Simulation summary

At the HSE06 hybrid DFT level, Cd2Be3Te5 (space group I-4m2, No. 119) shows a calculated band-gap energy of 2.57 eV.
According to HSE12s, CoSb2-type IrN2 has a calculated min. direct gap of 1.749 eV.
At the r2SCAN meta-GGA level, Y5N (space group R-3m, No. 166) shows a length of lattice vector a of 3.538 Å, a cell length c of 44.74 Å, a density of 4.710 g cm⁻³ and an average nearest-neighbor distance of 2.988 Å.
At the HSEsol level, PbSnTe2 (space group P4/mmm, No. 123) shows a calculated band-gap energy of 0.30 eV.
According to PET-OMAD-S (machine-learned potential), ZnAl3AsTe4 (space group P1, No. 1) has a B0 of 37 GPa.
According to PET-MAD-S 1.6 (machine-learned potential), CuGe2P3 (space group Cc, No. 9) has a ΔHf of -0.13 eV atom⁻¹.
According to r2SCAN meta-GGA, MnCoAl2 (space group P4/mmm) (remark: doubtful) has a V/N of 12.5 Å^3/atom.
According to DFT (PBEsol), Mn3FePt2 (space group P4/mmm) has a DOS within ~0.2 eV of EF of 0.780 states/eV per atom, a degree of spin polarisation around EF of 31.02 %, a largest local magnetic moment (spin contribution) of 3.630 μB and an orbital magnetic moment μL of the most magnetic species of 0.034 μB.
According to r2SCAN meta-GGA, FeIr4In3 (space group P4/mmm) has a B0 of 209 GPa.
At the PET-OMat-S (machine-learned potential) level, NaTiSe2 (space group C2/c, No. 15) shows a ΔHf of -1.07 eV atom⁻¹.
At the r²SCAN+SOC level, Hf2Ge (space group I4/mcm, No. 140) ((110) in-plane biaxial strain of +0.8%) shows a V/N of 19.4 Å^3/atom.
At the DFT-LDA level, C5H4N2O2 (space group P21/m) (remark: doubtful) shows a hole conductivity effective mass (directional harmonic mean) of 7.764 mₑ.
According to HSE12s, TiNbRu2Co2 (space group Imm2) (+2.25% biaxial strain in the (010) plane) has a calculated band-gap energy of 0.00 eV.
At the mBEEF level, Fe3Ni5 (space group R-3m, No. 166) ((0001) in-plane biaxial strain of +1.6%) shows a DOS within ~0.2 eV of EF of 0.874 states/eV per atom, a degree of spin polarisation around EF of -68.38 % and a largest local magnetic moment (spin contribution) of 2.850 μB.
According to PET-OMAD-S+D3(BJ) (machine-learned potential), YAlCl6 (space group C2, No. 5) has a ΔHf of -2.02 eV atom⁻¹.
At the DFT-LDA level, Cs2LiFeC6N6 (space group Fm-3m) shows a DOS within ~0.4 eV of EF of 0.270 states/eV per atom, a degree of spin polarisation around EF of -84.74 % and a largest local magnetic moment (spin contribution) of 0.827 μB.
At the PET-OMat-S (machine-learned potential) level, Ti3Pb5 (space group Pmmm) shows a ΔHf of 0.19 eV atom⁻¹.
At the r2SCAN meta-GGA level, Ta4Al2CN (space group P312, No. 149) shows a ΔHf of -0.67 eV atom⁻¹.
At the HSE06 hybrid DFT level, InGa2Se4 (space group P-42m, No. 111) ((100) in-plane biaxial strain of +1.2%) shows a calculated band-gap energy of 0.00 eV.
At the DFT (PBEsol) level, WCrNi6 (space group Pmm2, No. 25) (under uniaxial strain of +2% in the [010] direction) shows a longest Cr–neighbour distance in the first coordination sphere of 2.524 Å and an average transverse strain of -0.539 %.
According to MS2, a nanosheet of CdSnSeTe (remark: doubtful) has an electron affinity (EA) of 4.52 eV.
According to DFT (PBEsol), FePtO4 (space group Imm2, No. 44) has a V/N of 9.7 Å^3/atom.
According to SevenNet-0 (machine-learned potential), CuZnAs (space group P63mc, No. 186) ((11-20) in-plane biaxial strain of -3%) has a V/N of 17.6 Å^3/atom.
According to PBEsol+U, HfGeO4 (space group I41/amd) has a hole conductivity effective mass (directional harmonic mean) of 2.369 mₑ.